LDA predicts that a (10-10)-oriented surface of η-Zn2Mg (8.9 Å thick) has a workfunction of 3.6 eV.
rev-vdW-DF2 predicts that a (0 0 1)-oriented surface of silver (14.2 Å thick) has a workfunction of 4.6 eV. When the (001) surface of Ag (Fm-3m) is measured, the work function is 4.64 eV (fcc, single crystal, (001) face).
PBEsol gives an isolated sheet of TiSSe (remark: doubtful) a workfunction of 5.4 eV.
PBEsol predicts that a (1 0 0)-oriented surface of dimanganese antimonide in P4/nmm (9.7 Å thick) (remark: not the ground state) has a workfunction of 4.3 eV.